- TiGeO4 in Cmmm, +1.6% biaxial strain in the (001) plane: GW (G0W0@PBE) calculated Eg 2.78 eV
- ScAl3N4 in Pm-3m, no. 221: r2SCAN0 calculated Eg 4.52 eV
- K3CuCr2O8 in P-3m1, no. 164: hybrid DFT (HSE06) calculated Eg 2.26 eV
- TiNbRu2 in P4/mmm, no. 123, biaxial ε∥ = -1%, (001) plane: DFT-PBEsol calculated Eg 0.00 eV
- 10H-SiC in P3m1, no. 156, biaxial ε∥ = +2.4%, (0001) plane: HSE06@PBE calculated Eg 2.78 eV [observed: unstrained SiC (4H, P63mc): band gap 3.26 eV (300 K)]
- In3N2P in P3m1: DFT-PBE calculated Eg 0.00 eV
- Pb2SbTaO6 in Amm2: HSE06@PBE calculated Eg 1.09 eV
- LaSe in Fm-3m, on the lattice of LaTe: DFT-PBE calculated Eg 0.00 eV [observed: unstrained LaSe (NaCl type, Fm-3m): band gap 0 eV (a metal, no gap)]